Simulation summary

According to r2SCAN meta-GGA, Cd₃Ga₂Se₆ [#146] has a density of 5.16 g/cm³, an energy above competing phases of 46 meV/atom and a cohesive energy of 2.90 eV/atom.